Computed values

We ran r2SCAN meta-GGA on an interstitial Al atom in amorphous Y40O60 (avg. over sites) (remark: the same calculation in HSE06 failed its lab check; a learned potential made the glass) and found that its transition level ε(3+/2+) measured from the VBM is 3.63 eV, its transition level ε(2+/1+) measured from the VBM is 2.93 eV and its transition level ε(3+/1+) measured from the VBM is 3.28 eV.
When H replacing O in amorphous Hf12.5Al25O62.5 (avg. over sites) is calculated with HSE06 hybrid DFT (remark: this method failed its lab check; a learned potential made the glass; the carrier often lies away from the defect), the transition level ε(1+/0) measured from the VBM is 4.92 eV, the transition level ε(1+/0) measured down from the CBM is 0.81 eV, the transition level ε(0/1−) measured from the VBM is 4.82 eV, the transition level ε(0/1−) measured down from the CBM is 0.91 eV, the transition level ε(1+/1−) measured from the VBM is 4.87 eV and the transition level ε(1+/1−) measured down from the CBM is 0.86 eV.
When an interstitial C atom in amorphous La40O60 (avg. over sites) is calculated with HSE06 hybrid DFT (remark: this method failed its lab check; a learned potential made the glass), the transition level ε(2+/2−) measured from the VBM is 3.50 eV, the transition level ε(2+/2−) measured down from the CBM is 1.29 eV, the transition level ε(2+/3−) measured from the VBM is 3.51 eV and the transition level ε(2+/3−) measured down from the CBM is 1.28 eV.
When V on Hf's site in amorphous HfSiO4 (mean over sites) is calculated with r2SCAN meta-GGA (remark: the same calculation in HSE06 failed its lab check; a learned potential made the glass), the transition level ε(1+/0) measured from the VBM is 1.49 eV, the transition level ε(0/1−) measured from the VBM is 2.67 eV and the transition level ε(1−/2−) measured from the VBM is 4.23 eV.
We ran HSE06 hybrid DFT on electrons trapped by the film itself in amorphous TeO2 (mean over sites) (remark: this method failed its lab check; a learned potential made the glass) and found that its transition level ε(0/1−) measured from the VBM is 3.03 eV, its transition level ε(0/1−) measured down from the CBM is 0.89 eV, its transition level ε(1−/2−) measured from the VBM is 2.02 eV, its transition level ε(1−/2−) measured down from the CBM is 1.90 eV, its transition level ε(0/2−) measured from the VBM is 2.52 eV and its transition level ε(0/2−) measured down from the CBM is 1.40 eV.
When B replacing Hf in amorphous La18.18Hf18.18O63.64 (avg. over sites) is calculated with r2SCAN meta-GGA (remark: the same calculation in HSE06 failed its lab check; a learned potential made the glass), the transition level ε(0/1−) measured from the VBM is 0.27 eV.
When F replacing O in amorphous Sc40O60 (avg. over sites) is calculated with r2SCAN meta-GGA (remark: the same calculation in HSE06 failed its lab check; a learned potential made the glass), the transition level ε(1+/0) measured from the VBM is 3.91 eV, the transition level ε(0/1−) measured from the VBM is 4.09 eV and the transition level ε(1+/1−) measured from the VBM is 4.00 eV.
When an O interstitial in amorphous La20Al20O60 (avg. over sites) is calculated with r2SCAN meta-GGA (remark: the same calculation in HSE06 failed its lab check; a learned potential made the glass), the transition level ε(1+/0) measured from the VBM is 0.22 eV, the transition level ε(0/1−) measured from the VBM is 1.39 eV, the transition level ε(1−/2−) measured from the VBM is 0.81 eV and the transition level ε(0/2−) measured from the VBM is 1.10 eV.
We ran r2SCAN meta-GGA on an interstitial Zn atom in amorphous Si42.86N57.14 (avg. over sites) (remark: the same calculation in HSE06 failed its lab check in oxides; a learned potential made the glass) and found that its transition level ε(2+/1+) measured from the VBM is 1.46 eV, its transition level ε(1+/0) measured from the VBM is 1.49 eV and its transition level ε(2+/0) measured from the VBM is 1.48 eV.
We ran HSE06 hybrid DFT on an interstitial C atom in amorphous Si40N40O20 (avg. over sites) (remark: this method failed its lab check in oxides; a learned potential made the glass) and found that its transition level ε(2+/1+) measured from the VBM is 1.46 eV, its transition level ε(2+/1+) measured down from the CBM is 3.22 eV, its transition level ε(1+/0) measured from the VBM is 0.92 eV, its transition level ε(1+/0) measured down from the CBM is 3.77 eV, its transition level ε(0/1−) measured from the VBM is 2.89 eV and its transition level ε(0/1−) measured down from the CBM is 1.80 eV.
We ran HSE06 hybrid DFT on electrons trapped by the film itself in amorphous Zr16.67Si16.67O66.67 (avg. over sites) (remark: this method failed its lab check; a learned potential made the glass) and found that its transition level ε(0/1−) measured from the VBM is 5.01 eV, its transition level ε(0/1−) measured down from the CBM is 0.56 eV, its transition level ε(1−/2−) measured from the VBM is 5.19 eV, its transition level ε(1−/2−) measured down from the CBM is 0.38 eV, its transition level ε(0/2−) measured from the VBM is 5.10 eV and its transition level ε(0/2−) measured down from the CBM is 0.47 eV.
When interstitial K in amorphous Al2SiO5 (mean over sites) is calculated with HSE06 hybrid DFT (remark: this method failed its lab check; a learned potential made the glass; HSE06 spreads holes too much in silica; the carrier often lies away from the defect), the transition level ε(1+/0) measured from the VBM is 5.31 eV and the transition level ε(1+/0) measured down from the CBM is 0.43 eV.